Ti<sub>5</sub>Pt<sub>4</sub>Au (P4/mmm, No. 123) by r²SCAN => V/N 16 Å³/atom
CaAu2Ga (P63/mmc) by r²SCAN => V/N 21 Å³/atom
CdNi2AsO6 (P1) by r²SCAN+U => V/N 10 Å³/atom
BaPb<sub>3</sub>Br<sub>4</sub>F<sub>4</sub> (P4mm, No. 99) by r²SCAN => V/N 23 Å³/atom
LiPd6Pt (Fm-3m) by r²SCAN => V/N 15 Å³/atom
NbCoAl (Amm2) by r²SCAN => V/N 14 Å³/atom
HfCrRuAl (F-43m, No. 216) by r²SCAN => V/N 15 Å³/atom
KHgScBr<sub>6</sub> (P-31c, No. 163) by r²SCAN+rVV10 => V/N 33 Å³/atom